Cu2Ni3Pd2 in Cm | r2SCAN meta-GGA | calculated density 10.05 g cm⁻³ | mean nearest-neighbour distance 2.499 angstrom | lattice parameter a 8.143 angstrom | b 3.692 angstrom | c-axis lattice parameter 5.737 angstrom | β (conventional cell) 98.45 degrees
La2Ni3PtSi2Ge2 in #24 | r2SCAN meta-GGA | calculated density 8.277 g cm⁻³ | mean nearest-neighbour distance 2.555 angstrom | lattice parameter a 5.869 angstrom | b 5.889 angstrom | c-axis lattice parameter 19.75 angstrom | Ge–neighbour distance averaged over the 4 closest atoms 2.443 angstrom
LiCu2SbS4 in #7 | DFT (PBEsol) | calculated density 4.056 g cm⁻³ | mean nearest-neighbour distance 2.294 angstrom | lattice parameter a 6.293 angstrom | b 6.610 angstrom | c-axis lattice parameter 9.816 angstrom | β (conventional cell) 129.6 degrees
PbGe4O9 in #188 | r2SCAN meta-GGA | calculated density 5.507 g cm⁻³ | mean nearest-neighbour distance 1.821 angstrom | lattice parameter a 6.662 angstrom | c-axis lattice parameter 10.07 angstrom | Ge–neighbour distance averaged over the 4 closest atoms 1.784 angstrom [expt.: PbGe4O9 (otjisumeite): density 5.77 g/cm³ (single crystal, calculated from X-ray cell)]
MgY2ZnCd3 in #8 | r2SCAN meta-GGA | calculated density 6.201 g cm⁻³ | mean nearest-neighbour distance 2.825 angstrom | lattice parameter a 10.75 angstrom | b 4.730 angstrom | c-axis lattice parameter 6.727 angstrom | β (conventional cell) 108.8 degrees
In5Ga3Te2Se4S2 in #6 | HSE06+D3 | calculated density 5.139 g cm⁻³ | mean nearest-neighbour distance 2.511 angstrom | lattice parameter a 6.821 angstrom | b 3.957 angstrom | c-axis lattice parameter 16.98 angstrom | β (conventional cell) 91.24 degrees
Ga8SeS7 in #8 | r2SCAN+D3(BJ) | calculated density 4.096 g cm⁻³ | mean nearest-neighbour distance 2.334 angstrom | lattice parameter a 31.74 angstrom | b 3.601 angstrom | c-axis lattice parameter 6.230 angstrom | β (conventional cell) 101.3 degrees
CdPb3SSeTe2 in #69 | r2SCAN meta-GGA | calculated density 7.273 g cm⁻³ | mean nearest-neighbour distance 2.848 angstrom | lattice parameter a 9.116 angstrom | b 11.96 angstrom | c-axis lattice parameter 18.44 angstrom | Pb–neighbour distance averaged over the 6 closest atoms 3.179 angstrom
TaNbW2 in #99 | r2SCAN meta-GGA | calculated density 15.79 g cm⁻³ | mean nearest-neighbour distance 2.775 angstrom | Nb–neighbour distance averaged over the 14 closest atoms 2.997 angstrom | Ta–neighbour distance averaged over the 14 closest atoms 2.998 angstrom
Ni6Co8AlRu in #139 | DFT (PBEsol) | calculated density 9.252 g cm⁻³ | mean nearest-neighbour distance 2.445 angstrom | lattice parameter a 4.918 angstrom | c-axis lattice parameter 14.13 angstrom | Al–neighbour distance averaged over the 12 closest atoms 2.493 angstrom | Ru–neighbour distance averaged over the 12 closest atoms 2.487 angstrom
Ca3LaInSnGe4 in Pm | r2SCAN meta-GGA | calculated density 5.229 g cm⁻³ | mean nearest-neighbour distance 2.833 angstrom | lattice parameter a 7.426 angstrom | b 4.490 angstrom | c-axis lattice parameter 7.461 angstrom | β (conventional cell) 90.98 degrees
TaNbSnTe6 in Cm | r2SCAN+rVV10 | calculated density 7.336 g cm⁻³ | mean nearest-neighbour distance 2.818 angstrom | lattice parameter a 17.82 angstrom | b 3.755 angstrom | c-axis lattice parameter 8.130 angstrom | β (conventional cell) 105.4 degrees